Calculations on orthorhombic CoK2MnO4 [#20] with DFT-r2SCAN yield a ΔH_f of -1.69 eV atom⁻¹.